First-principles data

With CCSD(T)//ωB97X-D3(BJ), we obtain for gaseous Te(OH)(OEt) (name: ethoxo(hydroxo)tellurium) (remark: not checked against measurements) an IE_v of 8.35 eV, an adiabatic ionization energy of 8.03 eV, an adiabatic electron affinity (AEA) of 1.05 eV and a VDE of the anion of 2.68 eV. Calculations on gaseous Ru(CO)(N2) (name: carbonyl(dinitrogen)ruthenium) with r2SCAN-D4//ωB97X-D3(BJ) (remark: not checked against measurements) yield an IE_v of 7.84 eV, an adiabatic ionization energy of 7.80 eV, a vertical EA of 1.27 eV, an adiabatic electron affinity (AEA) of 1.44 eV and a VDE of the anion of 1.42 eV.